Simulation summary

Calculations on RbK3Hg2O4 (space group Amm2) with PBE+D3(BJ) (remark: doubtful: it includes the strain energy of another functional's geometry) yield an energy of mixing from K2HgO2 and Rb2HgO2 in the I4/mmm structure of 6.834 meV/atom.